Computed values

formula  system  theory  remark  shortest fluorine–molybdenum distance, from the molecule to the surface [angstrom]  height of the precursor's Mo relative to the undisturbed layer's topmost non-H atom [angstrom]  Bader net charge of the adsorbate [e]
clean (110) surface of molybdenum  MoF6 adsorbed on a full inhibitor layer of pyridine (bound by pyridine → C5H4N* + ½ H2; 4.6 per nm²), less one molecule per cell,, 1.54 nm² cell  r²SCAN+rVV10  the inhibitors move aside, over an unknown barrier  2.06  -1.4  -2.11